Simulation summary

formula & system & method & remark & Bader charge of Hf (ground state) [e] & Bader charge of Hf (with the core hole, counting its charge) [e] & adsorbate's gain of Bader electrons with the core hole (which overstates the charge transfer) \\
\hline
amorphous HfO2 with 6.7 OH per nm² & Hf atom (in C12H33HfN4; bonded to 4 N, and to 2 O of the surface) of reacted Hf(NEtMe)4 (turned into C12H33HfN4 (with H from the slab, on O)), coverage 0.42 per nm² & r²SCAN on r²SCAN+rVV10 geometries & one small patch, and a learned potential made the glass; other products may be lower & 2.47 & 2.49 & 0.20 \\